CuGaAl in P4$_2$/mmc, #131 | r2SCAN | plasma energy ħω_p: 8.22 eV | Fermi-surface rms average of v$_F$: 12.2 ×10⁵ m/s | electrical resistivity times electron MFP: 9.31 ×10⁻¹⁶ Ω m² | minimum plasma energy ħω_p: 7.97 eV | largest intraband plasma frequency: 8.35 eV | electrical resistivity times electron mean free path (ρ·λ) for transport along the best axis: 9.00 ×10⁻¹⁶ Ω m²
YMg$_2$In in P4/mmm, #123 | r2SCAN | plasma energy ħω_p: 4.89 eV | Fermi-surface rms average of v$_F$: 6.70 ×10⁵ m/s | electrical resistivity times electron MFP: 14.7 ×10⁻¹⁶ Ω m² | minimum plasma energy ħω_p: 4.47 eV | largest intraband plasma frequency: 5.08 eV | electrical resistivity times electron mean free path (ρ·λ) for transport along the best axis: 13.5 ×10⁻¹⁶ Ω m²
Hg in P6/mmm, #191 | r2SCAN | plasma energy ħω_p: 4.34 eV | Fermi-surface rms average of v$_F$: 11.4 ×10⁵ m/s | electrical resistivity times electron MFP: 31.1 ×10⁻¹⁶ Ω m² | minimum plasma energy ħω_p: 3.48 eV | largest intraband plasma frequency: 4.72 eV | electrical resistivity times electron mean free path (ρ·λ) for transport along the best axis: 27.7 ×10⁻¹⁶ Ω m²
Sr$_2$Rh$_5$Sn$_4$ in Fmmm, #69 | r2SCAN | plasma energy ħω_p: 3.36 eV | Fermi-surface rms average of v$_F$: 4.57 ×10⁵ m/s | electrical resistivity times electron MFP: 22.2 ×10⁻¹⁶ Ω m² | minimum plasma energy ħω_p: 1.97 eV | largest intraband plasma frequency: 4.94 eV | electrical resistivity times electron mean free path (ρ·λ) for transport along the best axis: 11.0 ×10⁻¹⁶ Ω m²
Y2Ru2Ge in C2/c | r2SCAN | plasma energy ħω_p: 1.70 eV | Fermi-surface rms average of v$_F$: 3.46 ×10⁵ m/s | electrical resistivity times electron MFP: 63.1 ×10⁻¹⁶ Ω m² | minimum plasma energy ħω_p: 1.38 eV | largest intraband plasma frequency: 1.98 eV | electrical resistivity times electron mean free path (ρ·λ) for transport along the best axis: 49.3 ×10⁻¹⁶ Ω m²
Ta$_3$FeRu$_2$ in P4/mmm, #123 | r2SCAN | plasma energy ħω_p: 3.66 eV | Fermi-surface rms average of v$_F$: 3.86 ×10⁵ m/s | electrical resistivity times electron MFP: 16.7 ×10⁻¹⁶ Ω m² | minimum plasma energy ħω_p: 2.57 eV | largest intraband plasma frequency: 4.10 eV | electrical resistivity times electron mean free path (ρ·λ) for transport along the best axis: 13.3 ×10⁻¹⁶ Ω m²
TaReSi in Ima2, #46 | r2SCAN | plasma energy ħω_p: 1.76 eV | Fermi-surface rms average of v$_F$: 2.76 ×10⁵ m/s | electrical resistivity times electron MFP: 49.1 ×10⁻¹⁶ Ω m² | minimum plasma energy ħω_p: 1.48 eV | largest intraband plasma frequency: 1.90 eV | electrical resistivity times electron mean free path (ρ·λ) for transport along the best axis: 40.5 ×10⁻¹⁶ Ω m²
Sr$_{10}$Ca in C2/m, #12 | r2SCAN | plasma energy ħω_p: 3.07 eV | Fermi-surface rms average of v$_F$: 5.44 ×10⁵ m/s | electrical resistivity times electron MFP: 29.6 ×10⁻¹⁶ Ω m² | minimum plasma energy ħω_p: 2.96 eV | largest intraband plasma frequency: 3.17 eV | electrical resistivity times electron mean free path (ρ·λ) for transport along the best axis: 27.8 ×10⁻¹⁶ Ω m²